DFT results

When amorphous Si4O5N2 with one added La atom (charge q = +1, average of all cells) is calculated with r2SCAN (remark: not checked against measurements; a learned potential made the glass; a lower path may be missing), the barrier to diffuse 10 Å from its lowest-energy site is 4.12 eV.
When amorphous AlN with one added Sb atom (charge q = +1, average of all cells) is calculated with HSE06 on r2SCAN geometries (remark: not checked against measurements; a learned potential made the glass; a lower path may be missing), the barrier to diffuse 10 Å from its lowest-energy site is 5.59 eV.